DFT results

[DFT-r2SCAN] Cr5Si3 (I4/mcm): maximum atomic magnetic moment μ_max = 2.34 μB, volume magnetization μ_0M = 0.00 T, magnitude of the spin polarisation P at the Fermi energy = 0.00 %, energy of the lowest non-ferromagnetic order relative to the ferromagnetic state = -91 meV per magnetic atom